DFT results

PdPtH6 (space group R-3)
functional: GGA-PBEsol
mean atomic volume: 8.1 A^3/atom